LiSc3Zn4 (Im-3m) / r2SCAN meta-GGA / modulus of elasticity in shear 48 GPa / modulus of elasticity in tension 117 GPa